Ni4SiB [Pnma] | DFT-r2SCAN | dNN(Ni–B): 2.03 Å | dNN(Ni–Si): 2.24 Å